Computed values

formula	system	method	remark	integrated IR absorption intensity per cell, polarised along the surface normal [km/mol]
hydroxylated (101) face of α-cristobalite SiO2 with 4.9 OH nm⁻² present as single silanols	band of the bend of OH bonded to Hf and Si (mixed with the Si-O stretch of OH bonded to Si; bend of OH bonded to Si; the higher in wavenumber of 2 such; 2 modes per cell) at the reacting site before the step Hf-O-H* + TiCl4 → Hf-O-TiCl3* + HCl (earlier: HfCl4 binds at O-H and loses Cl as HCl, then H2O replaces the grafted group's Cl with OH, releasing HCl (three times)), slab model with a cell area of 1.6 nm²	rev-vdW-DF2	not checked against measurements	23